First-principles data

Mg<sub>5</sub>Tl<sub>2</sub> [Ibam]
functional: r2SCAN
reflectivity (450 nm): 78 %
reflectivity (550 nm): 79 %
reflectivity (633 nm): 78 %
reflectivity (650 nm): 78 %